[DD-PBE0] amorphous indium zinc oxide (1:5 In:Zn) with one O replaced by F, at an O site with original bond lengths of 2.02, 2.04 and 2.05 Å (Zn–O) and 2.30 Å (In–O) (remark: a learned potential made the glass; not checked against measurements; one site in one model): Fermi level, counted upwards from the conduction band minimum, at which the ion takes two electrons and parts into a neutral O vacancy and a distant ion (charge +1) = 0.34 eV
[DD-PBE0] F on O's site in amorphous In-Ga-Zn oxide (In:Ga:Zn = 3:1:2), at an O site originally bonded to Ga at 1.85 Å, Zn at 2.02 Å, Zn at 2.05 Å, In at 2.11 Å (remark: a learned potential made the glass; not checked against measurements; one site in one model): Fermi level, counted upwards from the conduction band minimum, at which the ion takes two electrons and parts into a neutral O vacancy and a distant ion (charge +1) = 0.24 eV